Relaxed structures from a DFT study of the etch step (*O)ZrF3 + HF(g) → *OH + ZrF4(g) (HF breaking the last Zr-O back bond; once the site has reacted with 2 HF; Zr in place of the reacting Si atom; the site also has a dative bond to *OH) on α-cristobalite SiO2(101) with 4.9 single silanols per nm²

They can include metastable forms, forms that only their symmetry keeps from distorting, and reference structures, such as a clean host or a free molecule. Many lattices were held, and may come from another functional. Learned potentials proposed many of the starting structures, and made any amorphous part.

A slab (18 H, 63 O and 31 Si atoms), relaxed in r2SCAN+rVV10 with the first 40 atoms held:
112
Lattice="12.8567 0 0 -2.0524 12.6918 0 0 0 25" pbc="T T F"
H 7.08 2.814 6
H 3.353 5.987 6
H -0.375 9.16 6
H 8.755 12.333 6
H 1.73 0.184 6.474
H 10.859 3.357 6.474
H 7.132 6.53 6.474
H 3.405 9.703 6.474
O 5.86 1.102 7.332
O 2.133 4.275 7.332
O 11.262 7.448 7.332
O 7.535 10.621 7.332
Si 6.589 2.542 7.355
Si 2.862 5.715 7.355
Si -0.866 8.888 7.355
Si 8.264 12.061 7.355
Si 2.254 0.295 7.843
O 9.267 0.518 7.774
Si 11.383 3.467 7.843
O 5.539 3.691 7.774
Si 7.656 6.64 7.843
O 1.812 6.864 7.774
Si 3.929 9.813 7.843
O 10.941 10.037 7.774
O 0 2.816 7.898
O 9.129 5.989 7.898
O 5.402 9.162 7.898
O 1.675 12.335 7.898
Si 5.232 0.017 8.345
O 2.383 1.84 8.29
Si 1.505 3.19 8.345
O 11.512 5.013 8.29
Si 10.634 6.363 8.345
O 7.785 8.186 8.29
Si 6.907 9.536 8.345
O 4.058 11.358 8.29
O 7.806 2.577 8.414
O 4.078 5.75 8.414
O 0.351 8.923 8.414
O 9.481 12.096 8.414
Si 9.109 1.722 8.841
Si 10.779 11.238 8.845
O 10.408 2.678 8.867
Si 5.378 4.892 8.853
O 6.682 5.844 8.866
Si 1.648 8.067 8.851
O 2.955 9.017 8.867
O -0.772 12.19 8.866
O 5.283 0.624 9.846
O 1.54 3.846 9.816
O 10.649 7.002 9.827
O 6.917 10.154 9.836
O 8.949 1.131 10.342
O 5.182 4.305 10.345
O 1.417 7.509 10.348
O 10.552 10.657 10.331
O 0.102 2.159 11.211
O 5.583 8.376 11.245
Si 4.577 0.433 11.285
Si 0.87 3.587 11.253
O 9.149 5.409 11.272
Si 9.99 6.794 11.283
Si 6.271 9.848 11.288
O 1.803 11.676 11.333
O 3.448 1.595 11.472
O -0.167 4.776 11.584
O 9.013 8.026 11.628
O 5.103 10.89 11.695
Si 9.492 1.418 11.831
Si 11.097 10.858 11.839
Si 5.666 4.439 11.885
Si 1.936 7.663 11.872
O 3.413 7.029 12.004
O -0.303 10.18 11.988
H 5.4 11.745 12.038
O 7.152 3.824 12.073
O 10.923 0.759 12.16
O 9.609 2.989 12.154
O -1.592 12.425 12.204
O 5.76 5.98 12.35
O 2.056 9.212 12.336
Si 12.492 1.11 12.358
O 2.02 3.608 12.393
Si 8.673 4.3 12.353
O 11.167 6.766 12.393
Si 4.952 7.374 12.353
O 7.45 9.954 12.394
Si 1.214 10.593 12.369
O 5.583 0.604 12.537
H 6.507 0.885 12.474
Si 3.311 2.67 12.683
Si -0.381 5.888 12.746
O 8.349 0.674 12.758
O 4.626 3.605 12.8
O 0.909 6.864 12.835
Si 8.794 9.141 12.79
O 10.061 10.147 12.85
H 8.564 0.544 13.687
O -0.113 1.77 13.826
O 5.153 7.998 13.845
O 1.299 11.303 13.84
O 8.792 4.862 13.867
H 4.789 8.875 13.997
H 0.812 1.752 14.124
O 2.946 1.904 14.078
H 3.395 1.063 14.234
H 9.672 5.101 14.186
O -0.715 5.163 14.162
H -0.372 4.272 14.298
O 8.66 8.491 14.264
H 7.859 7.986 14.444
H 0.953 10.802 14.583
